Simulation summary

Fe$_2$SeTe (space group P4mm)
functional: rev-vdW-DF2
lattice constant a: 3.564 Å
lattice constant c: 6.094 Å
density: 6.827 g/cm³
mean distance to the nearest neighbour: 2.430 Å
shortest distance from Fe to its first shell of neighbours: 2.387 Å
longest distance from Fe to its first shell of neighbours: 2.561 Å

NaAg$_4$Br$_5$ (space group C2/m), +2.4% isotropic strain within the (001) plane
functional: GGA-PBE
lattice constant a: 14.06 Å
lattice constant b: 4.277 Å
lattice constant c: 10.01 Å
density: 5.482 g/cm³
mean distance to the nearest neighbour: 2.863 Å
shortest distance from Ag to its first shell of neighbours: 2.837 Å